Calculated properties

GaAs, sodium at the gallium position (Na_Ga), charge -1, spin 1/2, about C3v symmetry, nucleus: As with 4 Ga at 2.45 to 2.46 Å, 3.59 Å from the atom with the most spin, mean of 3 alike | DD-PBE0 on HSE06 geometries | quadrupole coupling eQVzz/h of ⁷⁵As 6.53 MHz | net spin on the atom (in its Voronoi cell) 0.048 electrons